reaction MoO(PhEt)* → MoO* + PhEt* on Mo(111), PhEt: ethylbenzene by rev-vdW-DF2 => TS Mo···C distance (bond cleavage) 2.98 Å, magnitude of the imaginary frequency at the transition state in the rigid-slab approximation 23 cm^-1, transition-state net Bader charge of the adsorbate -1.68 e, ZPVE correction to the forward barrier height -0.06 eV